PET-OMat-S (machine-learned potential) predicts that InBa2 (Pnma, orthorhombic) has a ΔH_f of -0.32 eV/atom.

DFT (PBEsol) predicts that AgCuGa2Te3Se (P1) has a ΔH_f of -0.27 eV/atom.

PET-OMat-S (machine-learned potential) predicts that CuPt2 (I4/mmm, tetragonal) has a ΔH_f of -0.10 eV/atom.

MACE-MPA-0 (machine-learned potential) gives SrBa3O3 (R3m, rhombohedral) a ΔH_f of -2.17 eV/atom.

r2SCAN meta-GGA gives Ag2SrLi2P2 (R-3m, rhombohedral) a ΔH_f of -0.72 eV/atom.

PET-MAD-S 1.6 (machine-learned potential) gives AuTa3 (P4/mmm, tetragonal) a ΔH_f of -0.07 eV/atom.

HSE06 hybrid DFT gives CuSrBaSi2O7 (P2_1, monoclinic) a ΔH_f of -2.71 eV/atom.

BEEF-vdW gives Y5Pd4Ga (P4/mmm) (remark: doubtful: it includes the strain energy of another functional's geometry) a ΔH_f of -0.83 eV/atom.

DFT (PBEsol) gives CuNaCsP (P2_1/m, monoclinic) a ΔH_f of -0.31 eV/atom.

optB88-vdW gives K2RbOCl (P4/mbm, tetragonal) a ΔH_f of -1.76 eV/atom.

r2SCAN meta-GGA predicts that Co4SrBaP8 (P4/mmm, tetragonal) has a ΔH_f of -0.68 eV/atom.

DFT (PBEsol) gives Ga3N2P (P3m1, trigonal) a ΔH_f of -0.29 eV/atom.